With MACE-MPA-0 (machine-learned potential), we obtain for Ca4AgTiN2 [Amm2] (remark: without LO-TO splitting) a highest optical phonon frequency at Γ of 420 cm^-1.

Calculations on MgLi2SiTe4 [I-42m] with PET-MAD-S 1.6 (machine-learned potential) (remark: without LO-TO splitting) yield a highest optical phonon frequency at Γ of 380 cm^-1.

With MACE-MPA-0 (machine-learned potential), we obtain for Fe7 In1 N2 [P4/mmm, #123] (remark: without LO-TO splitting) a highest optical phonon frequency at Γ of 537 cm^-1.

Calculations on C12H4N2O2 [P-1, #2] with rVV10 (remark: without LO-TO splitting) yield a highest optical phonon frequency at Γ of 3219 cm^-1.

With PBEsol, we obtain for Cu3 In2 Pd2 [C2/m, #12] (remark: without LO-TO splitting) a highest optical phonon frequency at Γ of 204 cm^-1.

Calculations on Cu5 O4 P1 Te1 [P4/nmm, #129] with MACE-MPA-0 (machine-learned potential) (remark: without LO-TO splitting) yield a highest optical phonon frequency at Γ of 929 cm^-1.

With PET-MAD-S 1.6+D3(BJ) (machine-learned potential), we obtain for Ca1 Mg1 P4 Sn2 [I-4, #82] (remark: without LO-TO splitting) a highest optical phonon frequency at Γ of 354 cm^-1.

Calculations on Fr4 Hg1 P2 [R-3m, #166] with PBEsol (remark: without LO-TO splitting) yield a highest optical phonon frequency at Γ of 319 cm^-1.

With PET-OMAD-S (machine-learned potential), we obtain for Ca1 K2 Se2 [P-3m1, #164] (remark: without LO-TO splitting) a highest optical phonon frequency at Γ of 190 cm^-1.

With SevenNet-0 (machine-learned potential), we obtain for beta1-K2UF6 (remark: without LO-TO splitting) a highest optical phonon frequency at Γ of 420 cm^-1.

With PET-OMat-S (machine-learned potential), we obtain for Cl4 In2 K1 Tl1 [P2/m, #10] (remark: without LO-TO splitting) a highest optical phonon frequency at Γ of 145 cm^-1.

With GAM, we obtain for I3 In2 Na1 [Immm, #71] (remark: without LO-TO splitting) a highest optical phonon frequency at Γ of 102 cm^-1.

With SevenNet-0 (machine-learned potential), we obtain for Pt1 Ru7 W2 [P3m1, #156] (remark: without LO-TO splitting) a highest optical phonon frequency at Γ of 234 cm^-1.

With Stillinger-Weber (force field), we obtain for Hg1 S2 Zn1 [P63mc, #186] (remark: without LO-TO splitting) a highest optical phonon frequency at Γ of 450 cm^-1.

Calculations on S7 Sn4 Te1 [P3m1, #156] (+3% (0001) biaxial strain, out-of-plane dimension fixed) with MACE-MPA-0+D3(BJ) (machine-learned potential) (remark: without LO-TO splitting) yield a highest optical phonon frequency at Γ of 288 cm^-1.

Calculations on Al5 Ni2 Rh2 Si3 [Fmm2, #42] with PET-OMat-S (machine-learned potential) (remark: without LO-TO splitting) yield a highest optical phonon frequency at Γ of 373 cm^-1.

With PET-OMat-S+D3(BJ) (machine-learned potential), we obtain for C4H3BrN2 [P21/c, #14] (under an applied pressure of 4 GPa) (remark: without LO-TO splitting) a highest optical phonon frequency at Γ of 3154 cm^-1.

With PET-MAD-S 1.6 (machine-learned potential), we obtain for C1 Hf6 O2 [P-31m, #162] (remark: without LO-TO splitting) a highest optical phonon frequency at Γ of 588 cm^-1.

Calculations on Hf1 Mg1 N4 Sc2 [P2/m, #10] with PET-MAD-S 1.6 (machine-learned potential) (remark: without LO-TO splitting) yield a highest optical phonon frequency at Γ of 681 cm^-1.

With MACE-MPA-0 (machine-learned potential), we obtain for Ga5 In1 P2 Sb4 [P3m1, #156] (remark: without LO-TO splitting) a highest optical phonon frequency at Γ of 344 cm^-1.

Calculations on Pu1 Rh3 [Pm-3m, #221] (+3.6% (111) biaxial strain, out-of-plane dimension fixed) with PET-OMat-S (machine-learned potential) (remark: without LO-TO splitting) yield a highest optical phonon frequency at Γ of 144 cm^-1.

With PET-OMat-S (machine-learned potential), we obtain for Sb1 Ta8 [I4/mmm, #139] (remark: without LO-TO splitting) a highest optical phonon frequency at Γ of 167 cm^-1.

With SevenNet-l3i5 (machine-learned potential), we obtain for Er2CuO4 [I4/mmm] (remark: without LO-TO splitting) a highest optical phonon frequency at Γ of 582 cm^-1.

With rVV10, we obtain for C6H2Cl2N2O [P212121, #19] (remark: without LO-TO splitting) a highest optical phonon frequency at Γ of 3137 cm^-1.